Calculations on a struck O lattice atom in hafnium dioxide (monoclinic baddeleyite structure, axes a < b < c, β = 99°, bonded to 3 Hf, 192-atom cell at 0 K, kicked along [0.79 -1 0.68], 33° from pointing at a bonded neighbour, on a line that passes 1.0 Å from the O atom 2.6 Å ahead, one trajectory after a recoil of 29.7 eV) with RPBE on r2SCAN geometries (remark: not checked against measurements) yield an excess potential energy ΔE<sub>pot</sub> over the pristine lattice at the trajectory's highest-energy snapshot of 20.37 eV. With r2SCAN molecular dynamics, we obtain for a recoiling O atom in MgO (space group Fm-3m) (bonded to 6 Mg, 184-atom cell at 0 K, kicked along [0.2 -0.44 1], 26° from pointing at a bonded neighbour, on a line that passes 0.8 Å from the Mg atom 4.6 Å ahead, one trajectory after a recoil of 42.8 eV) a potential energy relative to the perfect crystal at 2.48 fs of 2.53 eV, a potential energy relative to the perfect crystal at 3.98 fs of 8.31 eV, a potential energy relative to the perfect crystal at 5.54 fs of 16.40 eV, a potential energy relative to the perfect crystal at 8.63 fs of 13.80 eV, a potential energy relative to the perfect crystal at 12.36 fs of 14.65 eV and a potential energy relative to the perfect crystal at 18.88 fs of 21.52 eV. Calculations on a struck C lattice atom in carbon (space group Fd-3m, #227) (one simulation of a primary knock-on atom with 4 bonds to carbon, 0 K cell of 184 atoms, launched with 32.6 eV roughly 3° off [-1-1-1] and 69° from head-on toward a bonded neighbor, launch line passing 0.2 Å from the carbon atom 4.6 Å ahead) with PBEsol on r2SCAN geometries (remark: not checked against measurements) yield an excess potential energy ΔE<sub>pot</sub> over the pristine lattice at the trajectory's highest-energy snapshot of 26.42 eV. Calculations on a recoiling Ge atom in Ge (space group Fd-3m) (bonded to 4 Ge, 144-atom cell at 0 K, kicked about 3° off [100], 52° from pointing at a bonded neighbour, on a line that passes 1.9 Å from the Ge atom 1.5 Å ahead, one trajectory after a recoil of 17.2 eV) with r²SCAN (remark: not checked against measurements) yield an excess potential energy ΔE<sub>pot</sub> over the pristine lattice at the trajectory's highest-energy snapshot of 14.85 eV.